We ran HSE06 on WCaO$_{4}$ (space group I4$_{1}$/amd) and found that its theoretical VBM–CBM gap is 6.12 eV.
We ran SevenNet-0+D3(BJ) (machine-learned potential) on a Zn dopant on a Bi site in Al$_{4}$Bi$_{2}$O$_{9}$ (space group Pbam) (1 out of 4) and found that its substitutional energy is 1.63 eV.
When Hg$_{2}$Cd$_{3}$Se$_{3}$S$_{2}$ (space group Cm) is calculated with HSE06, the volume is 27.8 Å³ per atom.
We ran HSE06 on PtTa$_{8}$(100) surface (space group I4/mmm) (film 4.8 angstroms in thickness) and found that its electronic density of states near the Fermi level (within about 0.2 eV) is 0.741 states/eV per atom.